Simulation summary

Formula, Symmetry, System, Functional, Remark, Result
GaF3(01-12) at its sixfold site, -, "reaction Ga* + 3 F* + HNMe2(g) → Ga vacancy + GaF2(NMe2)(g) + HF(g) at a top Ga atom (originally bonded to 6 F), 2.01 nm² cell", RPBE//r²SCAN+rVV10, r2SCAN+rVV10 missed its lab check on which materials etch, overall reaction energy per atom removed 2.38 eV
reconstructed bare β-Si3N4(0001), -, "one impact of a neutral 50 eV Ar atom, incidence along the surface normal, lateral distance 1.78 Å to the N atom 0.8 Å below the top and 0.46 Å to the Si atom 1.9 Å below the top, slab temperature 0 K, at peak projectile force", PBEsol on r²SCAN geometries, "not checked against measurements; one trajectory, not a mean", potential energy (relative to the slab at rest and the projectile far away) 23.37 eV
W(110) with a 0.5 ML p(2×1) O overlayer in threefold hollow sites, -, "reaction H2O → OH* + H* (dissociative adsorption), 1.13 nm² surface cell", RPBE//r²SCAN+rVV10, not checked against measurements, "adsorption energy before reaction (negative if bound) -0.13 eV; reaction energy (from the separated reactants to the product) 0.07 eV; reaction energy (from the separated reactants to the product, at the best site found) -0.88 eV"
a-GaZnO (Ga:Zn = 2:1), -, "Ga atom (bonded to 5 O; 3.32 Å from the defect) at an O vacancy holding one H (charge +1; as H on metal; the missing O was bonded to 2 Ga and 2 Zn; nearest metals Ga at 2.2 Å, Zn at 2.4 Å, Ga at 2.4 Å, Zn at 2.6 Å and Ga at 3.5 Å)", DFT-r2SCAN, such values missed their lab check; a learned potential made the glass, quadrupole coupling C_Q of ⁷¹Ga -12.1 MHz; field-gradient asymmetry η 0.89
GaN, "P63mc, No. 186", "N recoil, B4 (wurtzite) structure, knock-on atom with 4 bonds to Ga, 192-atom box at 0 K, knock-on direction [-0.37 1 -0.63 0.32], 20° from aiming at a first neighbour, Ga atom at forward distance 1.8 Å and lateral offset 0.7 Å, one simulation with 29.7 eV initial kinetic energy", HSE06 on r²SCAN geometries, not checked against measurements; may depend on the k-points and the cell's size, potential energy over the perfect crystal's (at the trajectory's highest frame) 24.40 eV
antipolar Pbca phase of HfO2 with 3.12% of anion sites occupied by N and 1.56% of O sites left vacant for charge compensation, -, "Hf32O61N2 supercell in its lowest-energy orientation, clamped to the 0% biaxially strained (001) plane of the polar phase", r²SCAN+rVV10, not checked against measurements, energy relative to the polar Pca21 film -14.8 meV per formula unit
4H-SiC, "P63mc, No. 186", "vacancy-F pair (V_Si–F_i), most stable configuration of each charge state", DFT-r2SCAN, the spin is unsure; not checked against measurements, "relaxation volume (charge -1, Fermi level at the valence band top) 7.1 Å³; relaxation volume (charge -1, Fermi level at the conduction band bottom) 6.7 Å³; slope of the formation energy with tensile biaxial strain in the (001) plane (charge -1, Fermi level at the valence band top) -171 meV/%; slope of the formation energy with tensile strain under uniaxial stress along [100] (charge -1, Fermi level at the valence band top, minimum over orientations) -82 meV/%; slope of the formation energy with tensile strain under uniaxial stress along [100] (charge -1, Fermi level at the valence band top, maximum over orientations) -40 meV/%"
a-InZnO (In:Zn = 1:2), -, "In atom (bonded to 6 O at 2.09 to 2.53 Å), quenched structure 7, no defects", DFT-r2SCAN, "such values missed their lab check, which had only other elements; a learned potential made the glass", quadrupole coupling C_Q of ¹¹⁵In 362 MHz; field-gradient asymmetry η 0.67